| formula | symmetry | case | method | remark | result |
|---|---|---|---|---|---|
| C5H10N10O2 | P-1 | - | HSE06+D3 | - | calculated bandgap 4.71 eV |
| K2Mg2SbBi | Pmma | - | hybrid DFT (HSE06) | - | calculated bandgap 1.43 eV |
| Zn2NaCsP2 | P4mm | - | PBEsol+SOC | - | directionally averaged hole effective mass (harmonic mean) 0.482 mₑ |
| ZrU2 | P6/mmm | - | optB88-vdW | doubtful: it includes the strain energy of another functional's geometry | E_f 0.09 eV/atom |
| Cs2SiF6 | Fm-3m | - | HSE06@PBE | - | calculated bandgap 9.49 eV |
| Au4Pd3Ta2 | C2/m | - | AM05 | - | near-Fermi-level density of states (DOS, window half-width ≈ 0.2 eV) 0.419 states/eV per atom |
| AlAsSSe3 | P1 | uniaxially strained by +0.8% along [010] | GW (G0W0 from r2SCAN) | - | calculated bandgap 2.48 eV |
| Rb2Si2Se5 | C2/c | -3.6% biaxial strain parallel to (001) | DFT (PBEsol) | - | calculated bandgap 2.36 eV |
| C4H5N3O5 | P-1 | at 3 GPa | DFT (r2SCAN) | doubtful | electron effective mass m* 4.17 mₑ |
| Zr4HfC4P | I4/mmm | - | LAK | - | near-Fermi-level density of states (DOS, window half-width ≈ 0.2 eV) 0.172 states/eV per atom |
| In3CuPt2La3 | P-62m | - | SevenNet-l3i5 (machine-learned potential) | - | E_f -0.83 eV/atom |
| tetragonal strontium stannate | I4/mcm | ε = -3.6% along [110], all other strain components zero | hybrid DFT (HSE06) | - | mean nearest-neighbour distance 2.128 angstrom; smallest first-neighbour distance of oxygen 1.991 angstrom; longest O–neighbour distance in the first coordination sphere 2.054 angstrom |
| Sn2Cu | Fm-3m | at the lattice parameters of IrSn2 | DFT (PBEsol) | - | calculated bandgap 0.00 eV |
| Zr2MnCu | Immm | -3% biaxial strain in the (001) plane | DFT (r2SCAN) | - | unit-cell parameter a 6.207 angstrom; cell parameter along the b axis 6.254 angstrom; unit-cell edge length c 13.34 angstrom; density 7.723 g/cm³; mean nearest-neighbour distance 2.729 angstrom; smallest first-neighbour distance of copper 2.762 angstrom |
| HgV | P21/m | - | hybrid DFT (HSE06) | doubtful | near-Fermi-level density of states (DOS, window half-width ≈ 0.2 eV) 0.471 states/eV per atom |
| W3Se3S2Te | Cm | +6.75% shear strain between [100] and [010] | r2SCAN+rVV10 | - | electron effective mass m* 0.62 mₑ |